Q: What does r²SCAN give for MgBaAsH (space group P3m1)?
A: The heat of formation is -1.00 eV atom⁻¹.